DFT results

r2SCAN gives ZrSiSe in #129 a formation energy of -1.2 eV/atom. PET-OMat corrected by r2SCAN+U, by classical dynamics gives BaFeO<sub>2</sub> in #131 (element: O, temperature: 1200, vacancies: 0) (remark: from a line fitted to a curved Arrhenius plot) an activation energy of O's diffusion in the perfect crystal, in dynamics under a potential corrected by DFT of 0.85 eV. r2SCAN predicts that interstitial Cu in WMoO6 in P21 (remark: may include the filling of a band) has a binding energy of one added Cu atom of -0.34 eV. r2SCAN predicts that LaFeSi<sub>2</sub> in #63 has a bulk modulus of 96 GPa. r2SCAN+U+rVV10 predicts that Ni<sub>6</sub>Mo<sub>2</sub>Sb<sub>2</sub>O<sub>17</sub> in #155 has a shear modulus of 49 GPa and a Young's modulus of 125 GPa. r2SCAN gives Al<sub>3</sub>Cr<sub>4</sub>TiO<sub>12</sub> in #148 a formation energy of -2.8 eV/atom. r2SCAN gives RaGeO<sub>3</sub> in #194 a net magnetic moment of 0.0 μB/atom. r2SCAN predicts that Zn<sub>4</sub>In<sub>8</sub>Se<sub>15</sub>S in #1 has a formation energy of -0.8 eV/atom.